HSE06 hybrid DFT predicts that As1 H5 Si1 (#36) has a calculated least direct gap of 5.24 eV.